According to PET-MAD-S 1.6 (machine-learned potential), SrZrPt4 in F-43m (+1.5% biaxial strain in the (110) plane, other dimensions held) has an E_strain of 4.501 meV per atom and an average of the two in-plane principal stresses (tension taken as positive) of 2.680 GPa.

According to PET-MAD-S 1.6 (machine-learned potential), rhombohedral TaCu in R-3m ((0001) in-plane biaxial strain of +2.25%) has an E_strain of 13.79 meV per atom and an average of the two in-plane principal stresses (tension taken as positive) of 4.565 GPa.

At the PET-MAD-S 1.6 (machine-learned potential) level, W3Mo5N8 in Cm (-2% biaxial strain in the (001) plane) shows an E_strain of 11.73 meV per atom and an average of the two in-plane principal stresses (tension taken as positive) of -9.728 GPa.

At the PBE+D3(BJ) level, zinc-blende indium phosphide (under +1.2% shear between [110] and [001]) shows an E_strain of 0.486 meV per atom and a τ_shear of 0.502 GPa.